compound; space group; case; functional; remark; result
WCr; Imma; (001) surface, 4.3 Å film; HISS+SOC; -; work function 4.92 eV
Bi2AlGa; R3m; Va_Ga⁰ center, 28-atom cell, from the pure elements; WC; doubtful: it includes the strain energy of another functional's geometry; defect formation energy 1.25 eV